Task: estimate the r2SCAN result for a Zn atom (bonded to 4 O; to 5 O without the defect; 2.45 Å from the defect) at an O vacancy (charge +2; the missing O was bonded to 1 In, 1 Ga and 2 Zn; nearest metals In at 2.3 Å, Zn at 2.4 Å, Zn at 2.5 Å, Ga at 2.8 Å and Zn at 3.4 Å) in amorphous InGaZnO4 of low density (5.24 g/cm³) (remark: not checked against measurements; a learned potential made the glass; without the cell's charged background, about 0.2 eV higher per unit of positive charge; with the core hole its sign may differ).
Answer: initial-state contribution to the Zn 1s binding energy shift from the average over Zn atoms in the defect-free film 0.61 eV and initial-state zinc 1s core-electron binding energy minus that of the same atom without the defect 0.39 eV